Computed values

| Compound | Space group | Method | Remark | Result |
|---|---|---|---|---|
| V$_4$Rh$_4$Ga$_2$BiSb | I-4 | DFT (r2SCAN) | doubtful | directionally averaged hole effective mass (harmonic mean) 0.805 m_0 |
| Cd4ZnTe5 | I-4m2 | N12 | - | directionally averaged hole effective mass (harmonic mean) 0.156 m_0 |
| B3PAsSb | P3m1 | DFT (r2SCAN) | - | directionally averaged hole effective mass (harmonic mean) 0.253 m_0; G$_H$ 121.7 GPa; E$_{Hill}$ 279.6 GPa; C$_{11}$ 301.0 GPa; C$_{12}$ 51.30 GPa |
| Ir$_4$Se$_3$SF$_4$ | R3m | rVV10 | - | directionally averaged hole effective mass (harmonic mean) 0.783 m_0; G$_H$ 22.74 GPa; E$_{Hill}$ 60.17 GPa; C$_{11}$ 154.8 GPa; C$_{12}$ 58.57 GPa; C$_{13}$ 28.82 GPa |
| CsLiZnS$_2$ | C2/c | mBEEF | - | directionally averaged hole effective mass (harmonic mean) 0.792 m_0 |
| BeCu2SnSeS3 | P1 | PBEsol+D3(BJ) | - | directionally averaged hole effective mass (harmonic mean) 0.311 m_0 |
| MgSiO3 | P21/m | r²SCAN+rVV10 | - | directionally averaged hole effective mass (harmonic mean) 4.771 m_0 |
| triclinic GaPS2TeSe | P1, #1 | PBEsol+D3(BJ) | - | directionally averaged hole effective mass (harmonic mean) 0.659 m_0 |
| YAgO$_2$ | C2/m | SCAN+rVV10 | doubtful | directionally averaged hole effective mass (harmonic mean) 1.037 m_0 |
| Cd$_2$Mg$_2$SeTe$_3$ | P3m1 | DFT (r2SCAN) | - | directionally averaged hole effective mass (harmonic mean) 0.365 m_0 |
| RbKZn2Sb2 | P-3m1 | revTPSS | - | directionally averaged hole effective mass (harmonic mean) 0.104 m_0 |
| Be$_2$AgGaSe$_4$ | I-42m | DFT (LDA) | - | directionally averaged hole effective mass (harmonic mean) 0.298 m_0 |
| TlPbGaBr$_6$ | P3 | DFT (PBEsol) | doubtful | directionally averaged hole effective mass (harmonic mean) 1.440 m_0 |
| Cd$_2$Ge$_2$P$_3$As | C2 | vdW-DF3-opt1 | - | directionally averaged hole effective mass (harmonic mean) 0.081 m_0 |
| InAl$_5$P$_6$ | P3m1 | LAK | - | directionally averaged hole effective mass (harmonic mean) 0.455 m_0 |
| CaZn$_5$Te$_6$ | P3m1 | WC | - | directionally averaged hole effective mass (harmonic mean) 0.347 m_0 |